Compound  Symmetry  Method  Remark  Energy of mixing from TaMo2CrN2 and TaMo2WN2 in the P4mm structure [meV/atom]
Ta2Mo4CrWN4  I4mm, no. 107  SevenNet-l3i5 (machine-learned potential)  doubtful: the cell and its end members may not have kept one structure  -28.92